{"formula": "In17N12 (indium nitride)", "sg": "#160", "xc": "r²SCAN+rVV10", "mass density [g/cm3]": 6.94, "formation energy ΔEcp relative to the most competing phases [meV atom⁻¹]": 25, "atomization energy per atom [eV atom⁻¹]": 3.64, "DOS at EF [per eV per atom]": 0.09}
{"formula": "Bi3 Ca2 F20 K3 Sr2", "sg": "#35", "xc": "r²SCAN", "mass density [g/cm3]": 4.77, "formation energy ΔEcp relative to the most competing phases [meV atom⁻¹]": 32, "atomization energy per atom [eV atom⁻¹]": 4.50}
{"formula": "N8 O4 Rb1 Zr10", "sg": "#11", "xc": "r²SCAN", "mass density [g/cm3]": 6.17, "formation energy ΔEcp relative to the most competing phases [meV atom⁻¹]": 48, "atomization energy per atom [eV atom⁻¹]": 6.95, "DOS at EF [per eV per atom]": 0.31}
{"formula": "Ca2CuAlO3S", "sg": "P4/nmm", "xc": "r²SCAN", "mass density [g/cm3]": 4.08, "formation energy ΔEcp relative to the most competing phases [meV atom⁻¹]": 8, "atomization energy per atom [eV atom⁻¹]": 5.50}